{"compound": "ZrZnNi₄", "space_group": "F-43m", "system": "at 2.5 GPa", "method": "PBEsol", "N(E) within ~0.2 eV of EF [states/eV per atom]": 0.606}
{"compound": "Rn", "space_group": "P6₃/mmc", "system": "at 3 GPa", "method": "PET-MAD-S 1.6+D3(BJ) (machine-learned potential)", "volume per atom [Å³/atom]": 48}
{"compound": "epsilon-Hf₃N₂", "method": "MACE-MPA-0 (machine-learned potential)", "enthalpy of formation [eV/atom]": -1.5}
{"compound": "ordered Ge₀.₁Si₀.₉", "space_group": "I-4", "method": "MS1", "remark": "doubtful", "me* [m₀]": 0.27}
{"compound": "Rb₂BiSbO₄", "space_group": "C2", "method": "r2SCAN+D3(BJ)", "volume per atom [Å³/atom]": 20}
{"compound": "BaHBrCl", "space_group": "Pm", "system": "-0.5% biaxial strain in the (001) plane", "method": "PBEsol", "remark": "doubtful: the cell may not be fully relaxed", "volume per atom [Å³/atom]": 26}
{"compound": "ZrNbSi₂", "space_group": "P2₁/m", "method": "LDA", "remark": "doubtful: it includes the strain energy of another functional's geometry", "enthalpy of formation [eV/atom]": -0.8}
{"compound": "ordered In₀.₂Al₀.₈Sb", "space_group": "Imm2", "system": "under biaxial strain of +3% in the (001) plane", "method": "PET-OMAD-S (machine-learned potential)", "volume per atom [Å³/atom]": 31}